cubic InP [F-43m, No. 216], Si(In) defect, ground-state structure at each charge state q; r2SCAN; relaxation volume ΔV_rel of the +1 charge state, Fermi energy at the valence band edge: -15.5 Å³; relaxation volume of the defect with charge +1, electron chemical potential at the CBM: -1.8 Å³; dE_f/dε_∥ ((001) biaxial strain, tension positive, charge state +1, EF = E_VBM): 60 meV/%; ∂E_form/∂ε for [110] uniaxial loading with free lateral relaxation, tensile strain positive, charge +1, Fermi energy at the VBM: 30 meV/%